{"formula": "AgAcCaTe₃", "sg": "P2₁/m", "case": "nitrogen on the tellurium site, 2e (0.57, 0.25, 0.34)", "xc": "DD-RSH-CAM", "remark": "further charges may be stable", "(−1/+1) transition level above the valence band [eV]": 0.49, "(−1/+1) transition level below the conduction band [eV]": 1.20}
{"formula": "Al₄CO₄ (aluminium tetraoxycarbide)", "sg": "Cmc2₁", "case": "aluminum vacancy, 8b site (0.23, 0.34, 0.79), under growth conditions most favorable to the defect", "xc": "r2SCAN with HSE06 band edges", "remark": "further charges may be stable", "energy of formation for net charge -3 with the electron chemical potential at the VBM [eV]": 18.65}
{"formula": "half-Heusler ScNiSb", "sg": "F-43m", "case": "Sn on Sb's site, in the growth that favours it most", "xc": "r2SCAN with HSE06 band edges", "remark": "Its formation energy is below zero at every Fermi level, so either the crystal takes up this defect in bulk, or a competing phase that would limit it isn't listed", "energy of formation for net charge 0 with the electron chemical potential at the VBM [eV]": -0.28, "energy of formation for net charge -1 with the electron chemical potential at the VBM [eV]": -0.25}
{"formula": "A15 triniobium germanide", "sg": "Pm-3n", "case": "dilute carbon on the germanium site", "xc": "r2SCAN meta-GGA", "dissolution energy at saturation [eV]": 3.86, "ΔV on adding the solute [Å³ per solute atom]": -3.6}
{"formula": "NpH₂Br", "sg": "R-3m", "xc": "r2SCAN+rVV10", "electron affinity (EA) of a single layer [eV]": 3.90, "layer thickness z_max − z_min from atomic coordinates [Å]": 7.28, "strain ε of the layer when freed from the bulk [%]": 0.0, "basal spacing of the crystal [Å]": 10.40, "shortest distance between atoms in adjacent layers [Å]": 3.84}
{"formula": "Mg3CdTe4", "sg": "P-4m2", "case": "Mg vacancy, site 2f at 0.5 0.5 0.25", "xc": "r2SCAN+rVV10 with HSE06 band edges", "zero-phonon line (ZPL) for electron capture at q = -1 [eV]": 1.43, "lattice reorganization energy λ (e⁻ capture, initial q = -1) [eV]": 0.46, "mean phonon energy E_ph for capture of an electron by the -1 charge state [meV]": 16, "HR factor S, lower limit (e⁻ capture, charge state -1)": 28.3, "classical electron capture barrier for charge state -1 [eV]": 0.51, "free-to-bound emission peak (radiative electron capture, initial q = -1) [eV]": 0.97}
{"formula": "GaP", "case": "Ta migration by the interstitial mechanism, zinc-blende, charge 0, unpaired electrons: 1", "xc": "RPA+ on HSE06's orbitals", "remark": "The search reached its limit of time before it had tried every likely hop, so a lower path is likelier than usual; If the spin changes on the way, to 3 unpaired electrons, the barrier in r2SCAN could be as low as 1.66 eV; If the spin changes on the way, to 3 unpaired electrons, the barrier in HSE06 could be as low as 1.70 eV; In earlier runs, with structures that HSE06 relaxed itself, its barrier was 1.95 eV, so r2SCAN's may not suit this or the later methods", "3D migration barrier [eV]": 2.24}
{"formula": "ordered Cd₀.₂Zn₀.₈O", "sg": "I-4m2", "case": "native oxygen interstitial, at the defect's most favorable μ limit", "xc": "r2SCAN with HSE06 band edges", "remark": "further charges may be stable", "energy of formation for net charge 0 with the electron chemical potential at the VBM [eV]": 2.45, "energy of formation for net charge -1 with the electron chemical potential at the VBM [eV]": 4.98, "energy of formation for net charge -2 with the electron chemical potential at the VBM [eV]": 7.10}
{"formula": "MnSrGe", "sg": "P4/nmm", "case": "(001) surface, terminated by Sr over Ge", "xc": "r2SCAN meta-GGA", "outward shift δz of outer Sr atoms with respect to mid-slab [Å]": 0.02}
{"formula": "La₅Si₃N₉", "sg": "Cmce", "case": "(001) surface, terminated by a half-occupied layer of La₂N₄ over Si, from the bulk band edges", "xc": "r2SCAN meta-GGA", "ionisation energy [eV]": 4.12}
{"formula": "Pt₀.₇₅Ni₀.₂₅Ge", "sg": "Pnma", "case": "random-alloy phase", "xc": "r2SCAN meta-GGA", "average volume per atom [Å³/atom]": 15.7}
{"formula": "NiCeGe₂", "sg": "Cmcm", "case": "(131) surface, terminated by Ni over Ge", "xc": "r2SCAN meta-GGA", "workfunction [eV]": 3.78}